When Ni-doped polar orthorhombic HfO₂ (Pca2₁) with Ni on 3.12% of cation sites and charge-compensating vacancies on 1.56% of O sites (relaxed lattice parameters and positions (zero stress), one Hf₃₁NiO₆₃ SQS, no configurational averaging) is calculated with PBEsol (remark: not checked against measurements), the mean optical dielectric constant is 5.15.
When the reaction Be (adatom) + Ga (top layer) → Be (top layer) + Ga (adatom) (an adatom's exchange into the top layer) on GaSb(110) surface without adsorbates (slab model with a 1.58 nm² lateral cell) is calculated with rev-vdW-DF2//r2SCAN+rVV10 (remark: not checked against measurements), the reaction energy ΔE is -0.74 eV.
We ran r2SCAN on r2SCAN+rVV10 geometries on an O atom (in C5H3F6O2; bonded to C, and to Si of the surface; accepting an H bond from O) of reacted hexafluoroacetylacetone (enol) (turned into C5H3F6O2 (with H from the slab, on Si)) on Si(100)-(2×1):H with H–Si–Si–H dimers (θ = 0.85 nm⁻²) (remark: other products may be lower) and found that its ground-state Bader charge of O is -1.39 e, its net Bader charge of the core-ionized oxygen atom, core-hole charge included is -0.82 e and its number of electrons gained by the adsorbate on core-hole formation from Bader analysis, which overestimates the charge transfer is 0.19.
We ran rev-vdW-DF2//r2SCAN+rVV10 on the reaction [C5H9O2]* + MoO2Cl2 → Cl* + [C5H9O2]MoO2Cl at a full inhibitor layer of pivalic acid (bound by tBuCOOH + OH* → C5H9O2* + H2O; 2.8 per nm²) on a-SiO₂ with a surface OH coverage of 4.1 per nm² (1.45 nm² of surface per supercell) (remark: not checked against measurements; one patch of a glass that a learned potential made; the slab has a lower form) and found that its apparent barrier (transition state vs. separated reactants) is 1.22 eV, its ΔE‡ (from the adsorbed state) is 1.71 eV and its reaction energy from the separated reactants to the separated products is 1.43 eV.
When a freestanding anatase-phase (I41/amd) TiO₂ nanosheet with (110) faces and 12 cation layers (nothing adsorbed on either face) is calculated with LDA on r2SCAN+rVV10 geometries (remark: not checked against measurements), the E_surf (mean of both faces) is 1.42 J m-2 and the magnitude of the vacuum-level offset between the two faces is 0.01 eV.
We ran PBEsol + dilute-defect thermodynamics with r2SCAN vibrations on a Si antisite on the Co site in CoSi in P2₁3 (remark: not checked against measurements; the vibrations' electronic state is unsure) and found that its log10 c_eq (per lattice site) at 400 °C, stoichiometric composition is -26.9, its log10 of the equilibrium defect concentration per lattice site at 400 °C with 0.2 at.% excess Co is -34.0 and its log10 of the equilibrium defect concentration per lattice site at 400 °C with 0.2 at.% excess Si is -12.6.
When the gas-phase reaction ScEt3 → ScHEt2 + C2H4 is calculated with PBE0-D3(BJ) (remark: not checked against measurements), the enthalpy of reaction at 298 K is 132.1 kJ mol⁻¹ and the entropy change of the reaction at 298 K and 1 bar is 146 J/(mol K).
When tetrakis(tert-butoxo)hafnium adsorbed on a full inhibitor layer of butylphosphonic acid (bound by BuPO3H2 → PC4H10O3* + ½ H2; 5.4 per nm²), less one molecule per cell, on clean W(110) surface (1.48 nm² of surface per supercell) is calculated with transition-state theory on r2SCAN+rVV10 (remark: not checked against measurements; the reference layer relaxed to a lower form; with estimated vibrations), the log10 k_des (k_des in s⁻¹) for desorption of the intact molecule at 150 °C is 11.9.
When an In atom (neighbours O at 2.16, 2.18, 2.19 and 2.25 Å; H at 1.78 Å; nearest metal Ga at 2.93 Å; 1.78 Å from the defect) at an O vacancy holding two H (charge 0; as two H on metals; the missing O was bonded to 2 In and 1 Zn; nearest metals In at 2.0 Å, Zn at 2.3 Å, In at 2.4 Å, Ga at 2.8 Å and Ga at 3.4 Å) in amorphous 3:2:1 indium-gallium-zinc oxide is calculated with HSE06 ΔSCF on r2SCAN geometries (remark: not checked against measurements; a learned potential made the glass), the In 3d binding energy relative to the average for indium in the defect-free film is 0.66 eV.
We ran r2SCAN on r2SCAN+rVV10 geometries on intact adsorbed O3 on bare CoSi2(111), ending in a Si-Co-Si trilayer (coverage 0.91 per nm²) (remark: at best metastable, as a reacted form is lower) and found that its Φ (with adsorbate) is 5.31 eV.
When the etch step (*N)SiF3 + HF(g) + H2O(g) → *NH + H2O(g) + SiF4(g) (HF breaking the last Si-N back bond, with H2O as the proton's relay; once the site has reacted with 2 HF; the site also has a dative bond to *NH2) on amorphous Si3N4 with 4.3 NH2 and 4.3 NH per nm² (at the Si that starts bonded to F at 1.61, F at 1.61, F at 1.63, N at 1.72 and N at 2.15 Å, whose 1.72 Å bond breaks, 1.16 nm² cell) is calculated with transition-state theory on RPBE//r2SCAN+rVV10 (remark: r2SCAN+rVV10 missed its lab check on barriers; a higher saddle may lie on the way; its edge-sharing tetrahedra may be unusually reactive; one patch of a glass that a learned potential made; one site of one small amorphous model; the surface is metastable, as it has a lower form), the log10 of the rate constant in s⁻¹ for reaction from the adsorbed state at 25 °C is -13.9, the log10 of the rate constant in s⁻¹ for reaction from the adsorbed state at 250 °C is -3.0 and the log10 of the rate constant in s⁻¹ for reaction from the adsorbed state at 600 °C is 2.8.
When the product complex of the gas-phase ligand exchange IrF6 + SiH2Cl2 → IrClF5 + SiH2ClF (quartet) is calculated with ωB97X-D3(BJ), the distance between the Ir and F atoms whose bond is broken in the reaction is 3.94 angstrom, the Mayer bond order (MBO) of the Ir–F bond cleaved during the reaction is 0.00, the distance between the Si and Cl atoms whose bond is broken in the reaction is 3.32 angstrom, the Mayer bond order (MBO) of the Si–Cl bond cleaved during the reaction is 0.07, the separation of the iridium and chlorine atoms between which the reaction forms a bond is 2.32 angstrom and the MBO(Ir–Cl) for the bond formed during the reaction is 0.72.